Computed values

## NbHfO4 (P-42_1m, No. 113)
SOGGA results
density of states within about 0.4 eV of the Fermi level: 0.565 states/eV per atom

## CrW8 (I4/mmm, No. 139), neutral tungsten vacancy (VW) (14-fold site), calculated in a cell of 27 atoms
r2SCAN+rVV10 results
density of states within about 0.4 eV of the Fermi level: 0.536 states/eV per atom